Calculated properties

We ran PET-OMAD-S (machine-learned potential) on a (0 1 0)-oriented Mg₂Cd₃STe₄ surface [Cm] (4.5 Å film) and found that its surface energy γ is 0.28 J/m2. We ran r²SCAN on the (100) surface of AgSbS [Pnma] (18.5 Å film) and found that its surface energy γ is 0.27 J/m2. We ran r²SCAN on a (1 0 0)-oriented silver gallate surface [Pna2₁] (8.2 Å film) and found that its surface energy γ is 0.97 J/m2. We ran PBEsol+D3(BJ) on a (1 1 0)-oriented Cu₂HgSiS₂Se₂ surface [Fmm2] (8.3 Å film) (remark: doubtful: it includes the strain energy of another functional's geometry) and found that its surface energy γ is 0.94 J/m2. We ran N12 on a (112̄0)-oriented TlGeSbBr₆ surface [P312] (7.1 Å film) (remark: doubtful: it includes the strain energy of another functional's geometry) and found that its surface energy γ is 0.02 J/m2. When a (0 0 1)-oriented Nb₂VAu₂ surface [I4/mmm] (22.8 Å film) is calculated with BLYP, the surface energy γ is 0.73 J/m2. When a (1 1 0)-oriented V₄MoMn₅ surface [P4/mmm] (6.0 Å film) is calculated with PBEsol (remark: doubtful), the surface energy γ is 3.33 J/m2. When a (1 1 0)-oriented V₃Ru surface [Fm3̄m] (4.2 Å film) is calculated with HISS (remark: doubtful: it includes the strain energy of another functional's geometry), the surface energy γ is 3.12 J/m2. We ran HISS on a (1 1 0)-oriented protactinium(IV) oxide surface [Fm3̄m] (5.7 Å film) (remark: doubtful: it includes the strain energy of another functional's geometry) and found that its surface energy γ is 1.46 J/m2. When the (110) surface of Al [I4/mmm] (22.0 Å film) is calculated with AM05 (remark: doubtful: it includes the strain energy of another functional's geometry), the surface energy γ is 1.21 J/m2. Measurements on Al (Fm-3m) find a mean surface energy of 1.1 J/m² (300 K, approximate). We ran r²SCAN on a (0 1 0)-oriented HfMnO₄ surface [P2/c] (15.4 Å film) (remark: not the ground state) and found that its surface energy γ is 1.10 J/m2. We ran rev-vdW-DF2 on the (11-20) surface of Hf4C2AsTe [P-6m2] (5.1 Å film) (remark: doubtful: it includes the strain energy of another functional's geometry) and found that its surface energy γ is 2.13 J/m2. We ran N12 on a (0 0 1)-oriented Ti₂NiP surface [P2₁/m] (12.9 Å film) and found that its surface energy γ is 2.66 J/m2. When a (0 0 1)-oriented WSi surface [P4/nmm] (11.2 Å film) is calculated with PBEsol, the surface energy γ is 4.39 J/m2. When a (1 0 0)-oriented BaRh₂GeP surface [I4mm] (8.0 Å film) is calculated with LDA (remark: doubtful: it includes the strain energy of another functional's geometry), the surface energy γ is 1.37 J/m2. When a (0 1 0)-oriented Ta₂NbAsP₂ surface [Amm2] (10.0 Å film) is calculated with HSE06 (remark: doubtful: it includes the strain energy of another functional's geometry), the surface energy γ is 2.80 J/m2. When a (0 1 0)-oriented InAl₂P₃ surface [Cc] (11.9 Å film) is calculated with WC (remark: doubtful: it includes the strain energy of another functional's geometry), the surface energy γ is 0.86 J/m2. When a (0 0 1)-oriented diyttrium tritelluride surface [Fddd] (12.9 Å film) is calculated with PBEsol, the surface energy γ is 0.42 J/m2. We ran HSE06 on a (0001)-oriented Mg₆In₈Ga surface [R3̄] (12.2 Å film) (remark: doubtful: it includes the strain energy of another functional's geometry) and found that its surface energy γ is 0.42 J/m2. We ran r²SCAN+D3(BJ) on a (1 1 1)-oriented vanadium metal surface [Im3̄m] (12.0 Å film) and found that its surface energy γ is 3.60 J/m2. Experiment gives V (bcc, Im-3m) a mean surface energy of 2.5 J/m². We ran r²SCAN on a (0 1 0)-oriented Cd₂HgSe₂Te surface [Cm] (6.6 Å film) and found that its surface energy γ is 0.29 J/m2. We ran rev-vdW-DF2 on a (1 0 0)-oriented zircon-type bismuth vanadium tetraoxide surface (7.3 Å film) (remark: doubtful: it includes the strain energy of another functional's geometry) and found that its surface energy γ is 0.47 J/m2. When a (1 0 0)-oriented Cs₂CuAuCl₂Br₄ surface [I4/mmm] (11.2 Å film) is calculated with r²SCAN, the surface energy γ is 0.15 J/m2. When a (1 0 1)-oriented V₆Ga₂C surface [I4/mmm] (4.4 Å film) is calculated with HSE06 (remark: doubtful: it includes the strain energy of another functional's geometry), the surface energy γ is 2.34 J/m2. When the (11-20) surface of Cu2HfP2 [P-3m1] (9.4 Å film) is calculated with PET-OMAD-S (machine-learned potential), the surface energy γ is 1.28 J/m2. When the (100) surface of HfZrZn4 [Immm] (8.5 Å film) is calculated with r²SCAN, the surface energy γ is 1.87 J/m2. When a (112̄0)-oriented SrPdSb surface [P6₃/mmc] (11.2 Å film) is calculated with HSE06 (remark: doubtful: it includes the strain energy of another functional's geometry), the surface energy γ is 0.92 J/m2. When a (0 0 1)-oriented Mg₆Sn₅Bi surface [Immm] (14.5 Å film) is calculated with HSE06 (remark: doubtful: it includes the strain energy of another functional's geometry), the surface energy γ is 0.51 J/m2. We ran SevenNet-l3i5 (machine-learned potential) on a (0 0 1)-oriented K2NiF4-type Sr₂CrO₄ surface (12.6 Å film) and found that its surface energy γ is 0.54 J/m2. When the (110) surface of Fe3CoPt4 [P4/mmm] (3.8 Å film) is calculated with EAM (force field), the surface energy γ is 2.73 J/m2. We ran r²SCAN+SOC on a (1 0 0)-oriented CaIr₂GaSi surface [P4/nmm] (8.2 Å film) and found that its surface energy γ is 1.61 J/m2. When a (101̄1)-oriented SrCa₈Bi₆ surface [R3̄] (14.8 Å film) is calculated with r²SCAN (remark: doubtful: it includes the strain energy of another functional's geometry), the surface energy γ is 0.63 J/m2.